Calculated properties

an O vacancy with added F near the interface of amorphous SiO2 on amorphous InGaZnO4, 2.2 Å into the amorphous InGaZnO4 from interface 2 / r2SCAN (remark: one site in one model; the defect moves or rebonds away from this site; an unsure charge correction; a lower structure may be missing; not checked against measurements) / fluorine binding energy with respect to interstitial F 5.1 Å into amorphous InGaZnO4 (positive = bound), Fermi level at the valence-band maximum of amorphous InGaZnO4: 1.63 eV